First-principles data

ωB97M-V//ωB97X-D3(BJ) gives the gas-phase dissociation Nb(NtBu)Br2 → NbBr2 + NtBu (remark: not checked against measurements) a bond strength (BDE, 0 K) of 5.30 eV.
B2GP-PLYP-D3(BJ)//ωB97X-D3(BJ) predicts that the gas-phase dissociation YH(OMe)2 → Y(OMe)2 + H (remark: not checked against measurements) has a bond strength (BDE, 0 K) of 2.80 eV.
B2GP-PLYP-D3(BJ)//ωB97X-D3(BJ) gives the gas-phase dissociation GaMe(NH2) → GaMe + NH2 (remark: not checked against measurements) a bond strength (BDE, 0 K) of 2.13 eV.
CCSD(T)//ωB97X-D3(BJ) predicts that the gas-phase dissociation GaFCl → GaF + Cl (remark: not checked against measurements) has a bond strength (BDE, 0 K) of 1.79 eV.
ωB97M-V//ωB97X-D3(BJ) predicts that the gas-phase dissociation AlH(NEt2) → AlH + NEt2 (remark: not checked against measurements) has a bond strength (BDE, 0 K) of 2.24 eV.
B2GP-PLYP-D3(BJ)//ωB97X-D3(BJ) gives the gas-phase dissociation SiCl3(Me-amd) → SiCl2(Me-amd) + Cl (Me-amd: N,N'-dimethylacetamidinato) (remark: not checked against measurements) a bond strength (BDE, 0 K) of 4.58 eV.
B2GP-PLYP-D3(BJ)//ωB97X-D3(BJ) predicts that the gas-phase dissociation YEtCl2 → YEtCl + Cl (remark: not checked against measurements) has a bond strength (BDE, 0 K) of 5.48 eV.
CCSD(T)//ωB97X-D3(BJ) predicts that the gas-phase dissociation SiH2(NMe3) → SiH(NMe3) + H (remark: not checked against measurements) has a bond strength (BDE, 0 K) of 3.33 eV.
r2SCAN-D4//ωB97X-D3(BJ) predicts that the gas-phase dissociation AlMe3(SMe2) → AlMe3 + Me2S (remark: not checked against measurements) has a bond strength (BDE, 0 K) of 0.76 eV.
PBE0-D3(BJ)//ωB97X-D3(BJ) gives the removal of SiCl3 from gaseous Zn(SiCl3)Cl to leave ZnCl (remark: not checked against measurements) a bond strength (BDE, 0 K) of 2.95 eV.
B2GP-PLYP-D3(BJ)//ωB97X-D3(BJ) predicts that the gas-phase bond fission of YCl3(PH3) yielding YCl2(PH3) + Cl (remark: not checked against measurements) has a bond strength (BDE, 0 K) of 5.83 eV.
r2SCAN-D4//ωB97X-D3(BJ) gives the gas-phase bond fission of ZrH3Cl yielding ZrH2Cl + H (remark: not checked against measurements; a structure keeps a stray imaginary mode) a bond strength (BDE, 0 K) of 2.97 eV.